crystal, case, functional, remark, result
6-cation-layer unsupported (010) slab of polar Pmn2_1 HfO2, "Miller indices referred to a 3.4 × 5.1 × 3.8 Å cell, 1 H2O adsorbed per 26 Å² surface cell on each side", r²SCAN+rVV10, the same calculation in HSE06 missed its lab check; sensitive to the arrangement of H; the k-mesh can miss a band edge, IE from the bulk valence band edge (two-face mean) 6.79 eV
amorphous InGaO_x (In/Ga = 2/1), "In atom (bonded to 6 O; 3.49 Å from the defect) at an O vacancy holding one H (charge +1; as H on metal; the missing O was bonded to 1 In and 2 Ga; nearest metals Ga at 1.8 Å, Ga at 2.0 Å, In at 2.6 Å, In at 3.3 Å and In at 3.3 Å)", LAK on r²SCAN geometries, "such values missed their lab check, which had only other elements; a learned potential made the glass", quadrupole coupling constant C_Q of ¹¹⁵In 254 MHz
TS for inward diffusion of O at Al-terminated Al3Ti(110), "5.7 O/nm² (4/cell), weakest-bound adatom, surface ↔ subsurface (≤ 2.15 Å deep), most stable site of each, rest on the surface", rev-vdW-DF2, the highest saddle may be that of a move along the surface; the saddle leads to a state with another adatom moved, vertical position of O above the clean surface's outermost atoms 0.24 Å; r(O···O) to the closest other O in the layer 2.54 Å
aqueous etch step in which acetic acid breaks the Al-N bond of the AlN model cluster Al(OH)2(H2O)-NHAl(OH)2(H2O), "3 additional explicit waters, etchant concentration 1 mol/L, via initial coordination of the entering group to the metal", LC-ωPBE-D3(BJ)/SMD//B3LYP-D4, "this method missed its lab check; includes the metal's uptake of water; the metal may hold too few waters; forms with a further bridge, which can be much lower, were left out", "Gibbs free energy of the reactant complex relative to the separated reactants at 25 °C -15.9 kJ/mol; first transition-state free energy with respect to infinitely separated reactants (aluminum–oxygen bond formation and hydrogen transfer, 25 °C) -0.6 kJ/mol; Gibbs free energy of the intermediate (bond intact, new non-water ligand on the metal) relative to the separated reactants at 25 °C -25.9 kJ/mol; free energy of the product complex with respect to the isolated reactants at 25 °C -67.7 kJ/mol"